Calculations on Sn2SiGeO8 (Immm) with r2SCAN+rVV10 yield an E_mix (ref. SnSiO4 and SnGeO4, both Cmmm) of 3.187 meV atom⁻¹.